Q: What does r²SCAN molecular dynamics give for the recoil ejection of AlH from the surface of initially bare Al(111), then modified (added H: 4.8 per nm²) (kick along the outward normal to the group AlH as a whole, which has 3 Al-Al and 2 Al-H bonds to the surface and whose Al lies 1.49 Å below the highest atom, 0.83 nm² cell at 0 K, one trajectory after a recoil of 1.689 eV, the departing fragment being the kicked atoms with any ligands that hung on them, less any that have broken away)?
A: The KE_⊥ of the departing fragment at 16.19 fs is 1.11 eV, the KE_⊥ of the departing fragment at 40.39 fs is 0.39 eV, the KE_⊥ of the departing fragment at 79.67 fs is 0.11 eV and the KE_⊥ of the departing fragment at 148.91 fs is 0.06 eV.

Task: estimate the r²SCAN molecular dynamics result for the recoil ejection of HfF from the surface of rearranged amorphous HfO2 with F (single-trajectory MD, 17.19 eV recoil of the whole HfF group along the outward surface normal, 2 Hf-O and 3 Hf-F bonds to the surface, Hf 1.90 Å below the highest atom, 1.19 nm² cell, 0 K, departing fragment including ligands taken along by the kicked atoms and excluding any that broke off) (remark: a learned potential made the glass).
Answer: KE_⊥ of the departing fragment at 14.19 fs 15.25 eV, KE_⊥ of the departing fragment at 26.34 fs 12.01 eV, KE_⊥ of the departing fragment at 42.59 fs 7.62 eV, KE_⊥ of the departing fragment at 65.9 fs 3.90 eV, KE_⊥ of the departing fragment at 94.03 fs 1.93 eV and KE_⊥ of the departing fragment at 129.9 fs 1.97 eV

Task: estimate the r²SCAN molecular dynamics result for the recoil ejection of Si from the surface of reconstructed β-Si3N4(0001) without any termination (kick 50° from the outward normal at a random open azimuth to the Si atom, which has 3 Si-N bonds to the surface and lies 0.66 Å below the highest atom, 1.50 nm² cell at 0 K, one trajectory after a recoil of 22.33 eV, the departing fragment being the kicked atoms with any ligands that hung on them, less any that have broken away).
Answer: KE_⊥ of the departing fragment at 6.87 fs 8.50 eV, KE_⊥ of the departing fragment at 13.76 fs 9.10 eV, KE_⊥ of the departing fragment at 19.99 fs 8.31 eV, KE_⊥ of the departing fragment at 26.7 fs 6.75 eV, KE_⊥ of the departing fragment at 34.34 fs 4.59 eV and KE_⊥ of the departing fragment at 45.14 fs 2.08 eV

Q: What does r²SCAN molecular dynamics give for the recoil ejection of SO2 from the surface of monolayer of MoS2, then modified (S replaced by 2 O: 5.7 per nm²) (1.678 eV kick of the SO2 group as a whole away from the surface along its normal, attached through 2 S-O bonds, S 0.71 Å below the topmost atom, 1.40 nm² cell at 0 K, one trajectory, fragment = kicked atoms with any co-departing ligands, minus dropped ones) (remark: may be off, as the trajectory didn't conserve energy well)?
A: The KE_⊥ of the departing fragment at 35.04 fs is 0.19 eV, the KE_⊥ of the departing fragment at 248.04 fs is 0.26 eV, the KE_⊥ of the departing fragment at 305.03 fs is 0.25 eV, the KE_⊥ of the departing fragment at 368.03 fs is 0.20 eV, the KE_⊥ of the departing fragment at 437.03 fs is 0.12 eV and the KE_⊥ of the departing fragment at 512.03 fs is 0.12 eV.

Q: What does r²SCAN molecular dynamics give for the recoil ejection of SiF(OH) from the surface of α-cristobalite SiO2(101) with 4.9 F per nm², then modified (added HF: 0.6 per nm²) (kick along the outward normal to the group SiF(OH) as a whole, which has 2 Si-O bonds to the surface and whose Si lies 1.47 Å below the highest atom, 1.63 nm² cell at 0 K, one trajectory after a recoil of 17.18 eV, the departing fragment being the kicked atoms with any ligands that hung on them, less any that have broken away)?
A: The KE_⊥ of the departing fragment at 7.5 fs is 14.38 eV, the KE_⊥ of the departing fragment at 16.77 fs is 9.27 eV, the KE_⊥ of the departing fragment at 26.88 fs is 4.94 eV, the KE_⊥ of the departing fragment at 44.05 fs is 1.26 eV and the KE_⊥ of the departing fragment at 74.57 fs is 0.45 eV.

Q: What does r²SCAN molecular dynamics give for the recoil ejection of Zn from the surface of Cl-for-OH exchanged (3.4 nm⁻²) reconstructed amorphous InGaZnO4 with OH (kick along the outward normal to the Zn atom, which has 3 Zn-O and 1 Zn-Cl bonds to the surface and lies 1.79 Å below the highest atom, 1.16 nm² cell at 0 K, one trajectory after a recoil of 14.59 eV, the departing fragment being the kicked atoms with any ligands that hung on them, less any that have broken away) (remark: a learned potential made the glass)?
A: The KE_⊥ of the departing fragment at 8.22 fs is 13.78 eV, the KE_⊥ of the departing fragment at 16.91 fs is 12.13 eV, the KE_⊥ of the departing fragment at 24.41 fs is 10.93 eV, the KE_⊥ of the departing fragment at 33.41 fs is 9.69 eV, the KE_⊥ of the departing fragment at 43.91 fs is 8.06 eV and the KE_⊥ of the departing fragment at 54.41 fs is 6.40 eV.